Simulation summary

Formula	Case	Theory	Remark	Result
amorphous-phase InGaZnO4	reaction Zn-O + CH3OH → Zn-OCH3 + H-O of one molecule with one Zn-O bond, attack on Zn in one ZnO5 unit, breaking a representative 1.99 Å bond to O with 3 Zn and 1 Ga neighbors at 101°, 105° and 132° to that bond	transition-state theory on r²SCAN+rVV10	not checked against measurements; a learned potential made the glass; other bonds change too; a higher saddle may lie on the way; no tunnelling or back reaction	log₁₀(k0/s⁻¹) at 25 °C, with the zero-point term absorbed into the prefactor k0 12.7; log₁₀(k0/s⁻¹) at 400 °C, with the zero-point term absorbed into the prefactor k0 12.9; log₁₀(k0/s⁻¹) at 900 °C, with the zero-point term absorbed into the prefactor k0 13.0
low-density non-crystalline SiO2	reaction Si-O + HCl → Si-Cl + H-O of one molecule with one Si-O bond, single typical site: bond length 1.62 Å, Si under attack with 4 O neighbors, departing O with 2 Si neighbors and a bond angle of 129°	transition-state theory on r²SCAN+rVV10	not checked against measurements; the glass is a bond-switching model; no tunnelling or back reaction	log₁₀(k0/s⁻¹) at 900 °C, with the zero-point term absorbed into the prefactor k0 11.2
amorphous ZnSnO3	reaction Sn-O + H2 → Sn-H + H-O of one molecule with one Sn-O bond, at one 1.96 Å bond picked for a low transition state, with the attacked Sn bonded to 5 O, and the leaving O to 2 Zn and 1 Sn at angles of 104° and 124° to the bond	transition-state theory on r²SCAN+rVV10	not checked against measurements; a learned potential made the glass; reducing the cations instead may be far more favourable; the attacked bond doesn't fully break; a higher saddle may lie on the way; no tunnelling or back reaction	log₁₀(k0/s⁻¹) at 25 °C, with the zero-point term absorbed into the prefactor k0 14.5; log₁₀(k0/s⁻¹) at 400 °C, with the zero-point term absorbed into the prefactor k0 13.6; log₁₀(k0/s⁻¹) at 900 °C, with the zero-point term absorbed into the prefactor k0 13.3
amorphous-phase SrTiO3	reaction Ti-O + NH3 → Ti-NH2 + H-O of one molecule with one Ti-O bond, at one 1.77 Å bond of the attacked TiO5 unit, selected for low transition-state energy, the leaving O bound to 1 Ti and 3 Sr at 91°, 100° and 147° from the bond	transition-state theory on r²SCAN+rVV10	not checked against measurements; a learned potential made the glass; other bonds change too; includes the molecule's move from another atom, where it may react more easily; the attacked bond doesn't fully break; no tunnelling or back reaction	log₁₀(k0/s⁻¹) at 25 °C, with the zero-point term absorbed into the prefactor k0 15.2; log₁₀(k0/s⁻¹) at 400 °C, with the zero-point term absorbed into the prefactor k0 14.0; log₁₀(k0/s⁻¹) at 900 °C, with the zero-point term absorbed into the prefactor k0 13.6